DFT results

Calculations on orthorhombic Br3Li2Rb (space group #36) with DFT-r2SCAN yield a volume of 31 Å³/atom.

Calculations on lithium tungsten oxide-IV with an optimally tuned hybrid (PBE-based, with a spin-orbit correction) yield a calculated excess of the least direct gap over the band gap, by the optimally tuned hybrid of 0.11 eV.

With DFT-HSE06, we obtain for Na4Li11Nb5O20 (space group Pmn21) a formation energy of -2.4 eV/atom.

Calculations on monoclinic CsFe2HO4 (space group #4) with DFT-PBE yield a largest atomic moment of 2.28 μB and a magnetisation of 0.48 T.

With DFT-r2SCAN, we obtain for cubic GeRhRuTi (space group #216) a volume of 14 Å³/atom.

Calculations on tetragonal CdCsP (space group #129) with r2SCAN+rVV10 yield a calculated band gap of 0.6 eV.

Calculations on tetragonal CaF4Fe (space group #140) with r2SCAN+U yield a largest atomic moment of 3.46 μB, a magnetisation of 0.00 T and a lead of parallel spins over the best other order of -2 meV per magnetic atom.

With r2SCAN+U+rVV10, we obtain for monoclinic Cl7Cs3F2Fe2 (space group #8) a formation energy of -1.9 eV/atom.